## Ti2AlN (P63/mmc), (11-20) surface, 5.9 Å film
MACE-MPA-0 (machine-learned potential) results
surface energy: 2.17 J/m²

## Ti2CN (P4/mmm), (110) surface, 10.6 Å film
GGA-PBEsol results
surface energy: 1.65 J/m²

## monoclinic ZnBe3STeSe2 (Cm), (010)-oriented surface, 3.8 Å film
DFT-LDA results
remark: doubtful: it includes the strain energy of another functional's geometry
surface energy: 1.01 J/m²

## orthorhombic PbGeO4 (Cmmm), (010)-oriented surface, 3.4 Å film
SevenNet-0 (machine-learned potential) results
surface energy: 0.93 J/m²